First-principles data

crystal & symmetry & system & theory & result \\
\hline
monoclinic HgZn5Te6 (mercury zinc telluride) & Cm, No. 8 & ε_biax = -3% in the (100) plane & HSE06@PBE & computed energy band gap 1.67 eV \\
hexagonal TaVN2 (tantalum vanadium nitride) & P-6, No. 174 & +1.5% strain along [0001], no Poisson relaxation & DFT-PBE & mean nearest-neighbour distance 2.051 Å; shortest center-to-vertex distance in the N coordination polyhedron 2.022 Å; longest N bond length in the first coordination shell 2.140 Å \\
rhombohedral CdMgSn2O6 (cadmium magnesium tin oxide) & R3, No. 146 & ε_biax = +2.4% in the (11-20) plane & DFT-PBE & V/N 12.9 Å³/atom \\
hexagonal Ti2SiPb & P-6m2, No. 187 & (0001) plane strained biaxially by -1.5%, remaining dimensions unchanged & DFT-PBE & average DOS within approximately ±0.2 eV of the Fermi level 0.601 states/eV per atom; energy difference ΔE with respect to the unstrained lattice 5.134 meV per atom; mean in-plane stress σ∥ (positive = tensile) -2.728 GPa \\